| Crystal | Symmetry | Method | Result |
|---|---|---|---|
| V4Si3Ge | #146 | PET-OMAD-S (machine-learned potential) | shear modulus (Hill average) 75.15 GPa; Young's modulus (Hill average) 197.2 GPa; highest zone-centre vibration of the computed cell 447.2 cm⁻¹; energy of mixing from VGe and VSi in the P213 structure 4.398 meV/atom; Poisson's ratio (Hill average) 0.312; longitudinal speed of sound in a polycrystal 6.958 km/s |
| K3RbS2 | #115 | PET-OMAD-S (machine-learned potential) | shear modulus (Hill average) 9.38 GPa; Young's modulus (Hill average) 24.16 GPa; elastic constant C11 31.34 GPa; elastic constant C12 14.38 GPa; elastic constant C13 11.45 GPa; elastic constant C33 33.95 GPa |
| Cd4Hg2SeTe5 | #156 | GGA-PBEsol | shear modulus (Hill average) 13.69 GPa; Young's modulus (Hill average) 37.09 GPa; elastic constant C11 65.09 GPa; elastic constant C12 33.96 GPa; elastic constant C13 29.36 GPa; elastic constant C33 68.51 GPa |
| InAgSe2O8 | #12 | GGA-PBEsol | shear modulus (Hill average) 19.54 GPa; Young's modulus (Hill average) 50.28 GPa; Poisson's ratio (Hill average) 0.287; longitudinal speed of sound in a polycrystal 3.695 km/s; transverse speed of sound in a polycrystal 2.020 km/s |
| InAu2Ag2La | #44 | MACE-MPA-0 (machine-learned potential) | shear modulus (Hill average) 18.36 GPa; Young's modulus (Hill average) 50.86 GPa; highest zone-centre vibration of the computed cell 190.4 cm⁻¹; Poisson's ratio (Hill average) 0.385; longitudinal speed of sound in a polycrystal 2.980 km/s; transverse speed of sound in a polycrystal 1.287 km/s |
| InZnAsSe | #160 | PET-OMAD-S (machine-learned potential) | shear modulus (Hill average) 26.03 GPa; Young's modulus (Hill average) 67.64 GPa; elastic constant C11 97.11 GPa; elastic constant C12 38.83 GPa; elastic constant C13 31.89 GPa; elastic constant C33 106.7 GPa |
| ZrGe2O6 | Cm | GGA-PBEsol | shear modulus (Hill average) 87.71 GPa; Young's modulus (Hill average) 227.9 GPa; Poisson's ratio (Hill average) 0.299; longitudinal speed of sound in a polycrystal 7.389 km/s; transverse speed of sound in a polycrystal 3.957 km/s |
| HgAuAgSiSeTe3 | #1 | PET-OMAD-S (machine-learned potential) | shear modulus (Hill average) 8.99 GPa; Young's modulus (Hill average) 24.48 GPa; Poisson's ratio (Hill average) 0.361; longitudinal speed of sound in a polycrystal 2.388 km/s; transverse speed of sound in a polycrystal 1.113 km/s; elastic Debye temperature 122.2 K |
| HfNbCN | P-6m2 | PET-MAD-S 1.6 (machine-learned potential) | shear modulus (Hill average) 164.4 GPa; Young's modulus (Hill average) 406.1 GPa; elastic constant C11 495.2 GPa; elastic constant C12 151.7 GPa; elastic constant C13 111.8 GPa; elastic constant C33 562.8 GPa |
| TaTiVO6 | #102 | MACE-MPA-0 (machine-learned potential) | shear modulus (Hill average) 88.59 GPa; Young's modulus (Hill average) 231.4 GPa; elastic constant C11 253.6 GPa; elastic constant C12 165.1 GPa; elastic constant C13 145.9 GPa; elastic constant C33 391.3 GPa |
| Zn2Mg2Cs4As3P | #42 | GGA-PBEsol | shear modulus (Hill average) 16.10 GPa; Young's modulus (Hill average) 37.79 GPa; Poisson's ratio (Hill average) 0.173; longitudinal speed of sound in a polycrystal 2.934 km/s; transverse speed of sound in a polycrystal 1.844 km/s |
| ZnPtIrZr | #119 | PET-OMat-S (machine-learned potential) | shear modulus (Hill average) 65.67 GPa; Young's modulus (Hill average) 176.2 GPa; elastic constant C11 223.7 GPa; elastic constant C12 160.6 GPa; elastic constant C13 159.9 GPa; elastic constant C33 262.2 GPa |
| BSiPN4 | R3 | PET-OMat-S (machine-learned potential) | shear modulus (Hill average) 94.36 GPa; Young's modulus (Hill average) 245.5 GPa; elastic constant C11 439.6 GPa; elastic constant C12 112.1 GPa; elastic constant C13 100.4 GPa; elastic constant C33 355.0 GPa |
| CaZrCl6 | Fm-3m | PET-MAD-S 1.6 (machine-learned potential) | shear modulus (Hill average) 7.75 GPa; Young's modulus (Hill average) 21.33 GPa; elastic constant C11 72.63 GPa; elastic constant C12 6.89 GPa; elastic constant C44 1.05 GPa; Poisson's ratio (Hill average) 0.377 |
| Bi2OSe2 | #36 | SevenNet-l3i5 (machine-learned potential) | shear modulus (Hill average) 12.31 GPa; Young's modulus (Hill average) 31.52 GPa; Poisson's ratio (Hill average) 0.281; longitudinal speed of sound in a polycrystal 2.269 km/s; transverse speed of sound in a polycrystal 1.252 km/s; elastic Debye temperature 142.0 K |
| AlRbBr3Cl3 | #1 | MACE-MPA-0 (machine-learned potential) | shear modulus (Hill average) 2.90 GPa; Young's modulus (Hill average) 7.62 GPa; highest zone-centre vibration of the computed cell 468.8 cm⁻¹; Poisson's ratio (Hill average) 0.314; longitudinal speed of sound in a polycrystal 2.115 km/s; transverse speed of sound in a polycrystal 1.102 km/s |